First-principles data

gaseous RuHF, name: fluorohydridoruthenium | ωB97M-V//ωB97X-D3(BJ) (remark: a ground state's spin is unsure) | Ru(5s) character of the hole left by vertical ionisation: 39 % | H(1s) character of the hole left by vertical ionisation: 28 % | Ru(4d) character of the hole left by vertical ionisation: 27 % | proportion of the orbital losing an electron on vertical ionization that is not described by the free atoms' occupied shells: 5 % | r_rms (ionized orbital, vertical ionization): 1.5 Å